Calculated properties

Cu2ZnSnTe3Se [Cm, #8] by HSE -> E_form -0.39 eV atom⁻¹
NiPdTe [P4/nmm, #129] by G0W0@r2SCAN -> excited-electron lifetime at 2 eV from one-shot GW 5.4 fs, G0W0 electron inelastic mean free path at 2 eV 3.2 nm, G0W0 electron inelastic mean free path at 5 eV 1.7 nm, G0W0 hole lifetime at 2 eV 2.1 fs, hole λ_inel (2 eV, G₀W₀) 0.4 nm
α-Ta5Si3 [I4/mcm] by r²SCAN -> E_form -0.67 eV atom⁻¹; vs experiment: formation enthalpy = -335 kJ/mol, or -0.434 eV/atom (298 K)
NbSeSCl2 [C2/m], carriers: electrons by HSE -> smallest principal electron effective mass (HSE06) 0.31 m0, maximum eigenvalue of the electron effective mass tensor at the HSE06 level 8.82 m0, assured electron density-of-states effective mass (HSE06) 2.41 m0, HSE06 Fermi surface complexity factor for electrons 5, assured electron complexity factor (HSE06) 5, min[E_CB2(k) − E_CB1(k)] for k near the CBM (HSE06) 0.59 eV
Fe3Co4Ge2 [P-3m1] by r²SCAN -> K0 179 GPa
(210) Sc2MgGe2 surface [P4/mbm, #127] by r²SCAN -> work function 4.17 eV
Sm2MgGe2 [P4/mbm] by r²SCAN -> K0 75 GPa
GaSn2Bi [Fm-3m] by r2SCAN+rVV10 -> E_form 0.24 eV atom⁻¹
BiMgO3 [R3, #146] by strained cells' stresses (r2SCAN) -> longitudinal elastic constant supplied to AMSET 201 GPa
Fe4Co8GaSi3 [R-3m] by r²SCAN -> E_form -0.39 eV atom⁻¹
BaMn2Ge2 [I4/mmm] by r²SCAN -> density ρ 5.94 g/cm^3, energy above the lowest-energy combination of other phases -60 meV per atom, E_coh 3.74 eV atom⁻¹, electronic DOS g(EF) 0.18 per eV per atom
Sc2InC [P63/mmc], (10-11) surface by r2SCAN+rVV10 -> surface energy σ 1.49 J/m^2
BiMgF6 [R-3, #148] by r²SCAN -> density ρ 5.06 g/cm^3, energy above the lowest-energy combination of other phases 69 meV per atom, E_coh 3.92 eV atom⁻¹
monoclinic Cu2GeS3 [Cc, #9] by HSE -> net magnetization 0.00 μB per atom
wurtzite-derived Zn2PN3 by HSE06 with spin-orbit coupling where it matters, at 300 K -> electron density-of-states effective mass (HSE06) 0.34 m0
Co2TiGe [F-43m] by r²SCAN -> volume-normalized absorption cross-section of a small spherical particle in water, averaged over λ = 400–700 nm 13.0 μm² per μm³